Calculated properties

WC(10-10) (P-6m2) on a Bi2O2Se(103) (I4/mmm) substrate by r2SCAN+rVV10 (remark: this method failed a lab check: work of separation) -> work per unit area to separate the interface into two free surfaces 1.40 J/m2
SnSe2/MoSi2N4 heterobilayer by HSE06 with r2SCAN's spin-orbit shift -> calculated band gap Eg of MoSi2N4 2.396 eV, calculated band gap Eg of SnSe2 1.452 eV
film of Nd(0001) (P63/mmc) on Cu2ZnGeS4(110) (I-42m) by r2SCAN+rVV10 with HSE06 band edges (remark: this method failed a lab check: a barrier's change between two metals on one substrate; 4f levels left out) -> electron Schottky barrier 0.64 eV, hole Schottky barrier 1.02 eV
largely disordered PdSc/a-Al2O3 gate stack, with 4.5 interfacial O atoms per nm² by r2SCAN (remark: a learned potential made the glass; this method failed its lab check) -> effective metal work function 3.381 eV
crystalline Zr3MoN4 on amorphous Al2O3 by r2SCAN (remark: a learned potential made the glass) -> work function of the metal surface exposed by separating the interface 2.561 eV, unrelaxed Wad 1.831 J/m2
PbTe(100) (Fm-3m) on a CaSb2O6(10-12) (P-31m) substrate by r2SCAN+rVV10 -> work per unit area to separate the interface into two free surfaces 0.58 J/m2, minimum distance across the interface d_min 2.35 angstrom, dipole-induced potential shift at the interface -0.67 eV
Ga2AsP(100) (P-4m2) [zincblende (110)] on an AlGaAs2(112) (P-4m2) [zincblende (110)] substrate, lattice match 2 by HSE06 (remark: not checked against measurements) -> VBO (Ga2AsP relative to AlGaAs2) 0.04 eV, CBO (Ga2AsP relative to AlGaAs2) 0.04 eV
crystalline TaZrC2/a-HfO2 gate stack, with 7 interfacial O atoms per nm² by r2SCAN (remark: a learned potential made the glass) -> work function of the metal surface exposed by separating the interface 4.930 eV